r²SCAN run on F interstitial in amorphous InGaZnO4, q = -1, Ga–F–Zn bridging fluoride, 1.94 Å to Ga and 2.00 Å to Zn (remark: a learned potential made the glass) finished: highest defect-mode frequency in the harmonic, fixed-host approximation = 446 cm⁻¹, Bader charge on that F atom = -0.80 e
RPBE-D3//r2SCAN+rVV10 run on SiH2I2 on Si(100)-(2×1) bearing a NH2–H pair on every dimer in the same-side (non-alternating) arrangement along the row, coverage 0.85 per nm², reacted: split into SiH2I (on N) and I (unbound), 1 I-Si bond opened (remark: not checked against measurements; other products may be lower) finished: reactive adsorption energy from the gas (negative if exothermic) = -0.58 eV
rev-vdW-DF2 run on NH3 adsorbed on PF3-precovered Ru(0001) with 2.9 PF3 per nm², simulation cell of 1.02 nm² in the surface plane finished: Bader net charge Q_ads = 0.18 e, change in work function due to adsorption = -0.53 eV, harmonic ν_max of the adsorbate = 3427 cm⁻¹
HSE06 run on interstitial Si near the interface of SiO2 on Si(001) (model 3), in amorphous SiO2, 0.2 Å from interface 1, coordinated by 2 O and 2 Si in charge state +2 and by 1 O and 2 Si in charge state 0 (remark: one site in one model; shallow levels aren't counted; the defect moves or rebonds away from this site; its depth differs with its charge) finished: thermodynamically stable charge state with the Fermi level at the Si valence band maximum = 1 e, thermodynamically stable charge state for E_F at the Si CBM = 0.00 e